Simulation summary

monoclinic hafnia, point defect Ag<sub>Hf</sub>, total magnetic moment 1 μB for q = +2 and 0 μB for q = +1, metastable configuration at q = +1 by hybrid DFT (HSE06) (remark: such values missed their lab check) => accepting-mode phonon energy ħΩ for charge state +2, along the +2/+1 configuration coordinate 26 meV, E<sub>rel</sub> (q = +1, from the q = +2 geometry) 1.15 eV, Huang–Rhys factor S for relaxation in charge state +1 from the geometry of charge state +2 33, accepting-mode phonon energy ħΩ for charge state +1, along the +2/+1 configuration coordinate 30 meV, luminescence band width at 0 K for capture of an electron by the defect with charge +2 0.52 eV